DFT results

Formula, Symmetry, Method, E_f [eV/atom]
Sc2FeAl4Si2, I4/mmm, vdW-DF-cx, -0.5